First-principles data

GaN, interstitial Zn, charge +2, no free-carrier scattering, 1e20 defects/cm³ by HSE06 (partly with r2SCAN force constants) + T-matrix and Boltzmann transport (remark: the same calculation in r2SCAN missed its lab check on dopants that give free carriers; the defect's scattering is probably a little low) => average phonon-defect scattering rate at 1 THz due to force-constant changes only 0.069 ns⁻¹, average phonon-defect scattering rate at 1.5 THz due to force-constant changes only 0.41 ns⁻¹, average phonon-defect scattering rate at 2 THz due to force-constant changes only 1.6 ns⁻¹, average phonon-defect scattering rate at 3 THz due to force-constant changes only 17 ns⁻¹, average phonon-defect scattering rate at 4 THz due to force-constant changes only 120 ns⁻¹, average phonon-defect scattering rate at 6 THz due to force-constant changes only 120 ns⁻¹
3C-SiC in F-43m, Fe on Si's site, neutral, 1e20 defects/cm³ by r2SCAN + T-matrix and Boltzmann transport (remark: this method missed its lab check) => average phonon-defect scattering rate at 2 THz due to force-constant changes only 0.032 ns⁻¹, average phonon-defect scattering rate at 3 THz due to force-constant changes only 0.17 ns⁻¹, average phonon-defect scattering rate at 4 THz due to force-constant changes only 0.58 ns⁻¹, average phonon-defect scattering rate at 6 THz due to force-constant changes only 3.1 ns⁻¹, average phonon-defect scattering rate at 8 THz due to force-constant changes only 16 ns⁻¹, average phonon-defect scattering rate at 12 THz due to force-constant changes only 29 ns⁻¹
ZnInGaO4 in R3m, Li on Ga's site, ordered model, charge -2, no free-carrier scattering, 1e20 defects/cm³ by PBEsol (partly with r2SCAN force constants) + T-matrix and Boltzmann transport (remark: the same calculation in r2SCAN missed its lab check on dopants that give free carriers; the defect's scattering is probably a little low; the real, disordered material conducts heat much less well) => average phonon-defect scattering rate at 0.5 THz due to force-constant changes only 0.043 ns⁻¹, average phonon-defect scattering rate at 1 THz due to force-constant changes only 0.71 ns⁻¹, average phonon-defect scattering rate at 1.5 THz due to force-constant changes only 4.5 ns⁻¹, average phonon-defect scattering rate at 2 THz due to force-constant changes only 62 ns⁻¹, average phonon-defect scattering rate at 3 THz due to force-constant changes only 40 ns⁻¹, average phonon-defect scattering rate at 4 THz due to force-constant changes only 68 ns⁻¹
AlAs, interstitial Fe, neutral, 2 unpaired electrons, 1e20 defects/cm³ by r2SCAN + T-matrix and Boltzmann transport (remark: this method missed its lab check; leaves out scattering by the defect's spin or reorientation) => average phonon-defect scattering rate at 0.5 THz due to force-constant changes only 0.0040 ns⁻¹, average phonon-defect scattering rate at 1 THz due to force-constant changes only 0.066 ns⁻¹, average phonon-defect scattering rate at 1.5 THz due to force-constant changes only 0.39 ns⁻¹, average phonon-defect scattering rate at 2 THz due to force-constant changes only 1.9 ns⁻¹, average phonon-defect scattering rate at 3 THz due to force-constant changes only 22 ns⁻¹, average phonon-defect scattering rate at 4 THz due to force-constant changes only 23 ns⁻¹
beta-Ga2O3 in C2/m, Be on Ga's site, tetrahedral Ga site, charge -1, no free-carrier scattering, 1e20 defects/cm³ by PBEsol (partly with r2SCAN force constants) + T-matrix and Boltzmann transport (remark: the same calculation in r2SCAN missed its lab check on dopants that give free carriers; the defect's scattering is probably a little low; the change in the bonds probably reaches beyond the atoms calculated) => average phonon-defect scattering rate at 1.5 THz due to force-constant changes only 0.38 ns⁻¹, average phonon-defect scattering rate at 2 THz due to force-constant changes only 2.0 ns⁻¹, average phonon-defect scattering rate at 3 THz due to force-constant changes only 12 ns⁻¹, average phonon-defect scattering rate at 4 THz due to force-constant changes only 47 ns⁻¹, average phonon-defect scattering rate at 6 THz due to force-constant changes only 53 ns⁻¹
diamond (C), Cd substitutional, charge -2, no free-carrier scattering, 1e20 defects/cm³ by PBEsol (partly with r2SCAN force constants) + T-matrix and Boltzmann transport (remark: the same calculation in r2SCAN missed its lab check on dopants that give free carriers; from a small supercell, whose images affect the defect strongly) => average phonon-defect scattering rate at 4 THz due to force-constant changes only 0.32 ns⁻¹, average phonon-defect scattering rate at 6 THz due to force-constant changes only 1.7 ns⁻¹, average phonon-defect scattering rate at 8 THz due to force-constant changes only 6.1 ns⁻¹, average phonon-defect scattering rate at 12 THz due to force-constant changes only 81 ns⁻¹, average phonon-defect scattering rate at 16 THz due to force-constant changes only 180 ns⁻¹, average phonon-defect scattering rate at 24 THz due to force-constant changes only 110 ns⁻¹
BN in F-43m, Sn on B's site, charge +1, no free-carrier scattering, 1e20 defects/cm³ by PBEsol (partly with r2SCAN force constants) + T-matrix and Boltzmann transport (remark: the same calculation in r2SCAN missed its lab check on dopants that give free carriers; the defect's scattering is probably a little low; from a small supercell, whose images affect the defect strongly) => average phonon-defect scattering rate at 3 THz due to force-constant changes only 0.15 ns⁻¹, average phonon-defect scattering rate at 4 THz due to force-constant changes only 0.53 ns⁻¹, average phonon-defect scattering rate at 6 THz due to force-constant changes only 3.4 ns⁻¹, average phonon-defect scattering rate at 8 THz due to force-constant changes only 16 ns⁻¹, average phonon-defect scattering rate at 12 THz due to force-constant changes only 180 ns⁻¹, average phonon-defect scattering rate at 16 THz due to force-constant changes only 120 ns⁻¹
MgO, Er-on-Mg substitution, charge +1, no free-carrier scattering, 1e20 defects/cm³ by r2SCAN + T-matrix and Boltzmann transport (remark: this method missed its lab check on dopants that give free carriers; the defect's scattering is probably a little low) => average phonon-defect scattering rate at 2 THz due to force-constant changes only 0.11 ns⁻¹, average phonon-defect scattering rate at 3 THz due to force-constant changes only 0.60 ns⁻¹, average phonon-defect scattering rate at 4 THz due to force-constant changes only 2.3 ns⁻¹, average phonon-defect scattering rate at 6 THz due to force-constant changes only 13 ns⁻¹, average phonon-defect scattering rate at 8 THz due to force-constant changes only 65 ns⁻¹, average phonon-defect scattering rate at 12 THz due to force-constant changes only 170 ns⁻¹
AlN, interstitial B, charge +3, no free-carrier scattering, 1e20 defects/cm³ by PBEsol (partly with r2SCAN force constants) + T-matrix and Boltzmann transport (remark: the same calculation in r2SCAN missed its lab check on dopants that give free carriers; the defect's scattering is probably a little low; from a small supercell, whose images affect the defect strongly) => average phonon-defect scattering rate at 2 THz due to force-constant changes only 0.91 ns⁻¹, average phonon-defect scattering rate at 3 THz due to force-constant changes only 6.3 ns⁻¹, average phonon-defect scattering rate at 4 THz due to force-constant changes only 36 ns⁻¹, average phonon-defect scattering rate at 6 THz due to force-constant changes only 170 ns⁻¹, average phonon-defect scattering rate at 8 THz due to force-constant changes only 190 ns⁻¹, average phonon-defect scattering rate at 12 THz due to force-constant changes only 180 ns⁻¹
alpha-Al2O3 in R-3c, Be on Al's site, charge -1, Be relaxed off the site, no free-carrier scattering, 1e20 defects/cm³ by PBEsol (partly with r2SCAN force constants) + T-matrix and Boltzmann transport (remark: the same calculation in r2SCAN missed its lab check on dopants that give free carriers; the defect's scattering is probably a little low) => average phonon-defect scattering rate at 2 THz due to force-constant changes only 0.31 ns⁻¹, average phonon-defect scattering rate at 3 THz due to force-constant changes only 3.0 ns⁻¹, average phonon-defect scattering rate at 4 THz due to force-constant changes only 99 ns⁻¹, average phonon-defect scattering rate at 6 THz due to force-constant changes only 67 ns⁻¹, average phonon-defect scattering rate at 8 THz due to force-constant changes only 74 ns⁻¹, average phonon-defect scattering rate at 12 THz due to force-constant changes only 86 ns⁻¹
zinc-blende Ge<sub>0.5</sub>Si<sub>0.5</sub>, W-on-Si substitution, ordered model, neutral, 2 unpaired electrons, 1e20 defects/cm³ by r2SCAN + T-matrix and Boltzmann transport (remark: this method missed its lab check; leaves out scattering by the defect's spin or reorientation; the real, disordered material conducts heat much less well) => average phonon-defect scattering rate at 0.5 THz due to force-constant changes only 0.014 ns⁻¹, average phonon-defect scattering rate at 1 THz due to force-constant changes only 0.25 ns⁻¹, average phonon-defect scattering rate at 1.5 THz due to force-constant changes only 1.5 ns⁻¹, average phonon-defect scattering rate at 2 THz due to force-constant changes only 7.1 ns⁻¹, average phonon-defect scattering rate at 3 THz due to force-constant changes only 80 ns⁻¹, average phonon-defect scattering rate at 4 THz due to force-constant changes only 53 ns⁻¹
zinc-blende InP in F-43m, Sc on In's site, neutral, 1e20 defects/cm³ by r2SCAN + T-matrix and Boltzmann transport (remark: this method missed its lab check) => average phonon-defect scattering rate at 0.5 THz due to force-constant changes only 0.053 ns⁻¹, average phonon-defect scattering rate at 1 THz due to force-constant changes only 1.2 ns⁻¹, average phonon-defect scattering rate at 1.5 THz due to force-constant changes only 11 ns⁻¹, average phonon-defect scattering rate at 2 THz due to force-constant changes only 22 ns⁻¹, average phonon-defect scattering rate at 3 THz due to force-constant changes only 6.9 ns⁻¹